Simulation summary

compound & space group & system & method & calculated max. energy gap near EF [eV] & calculated ε(lowest unoccupied) − ε(highest occupied) [eV] \\
\hline
Ga8Te3SeS4 & P1 & neutral S-on-Te antisite (site 3 of 3), 32-atom cell & LDA & 0.365 & 0.365 \\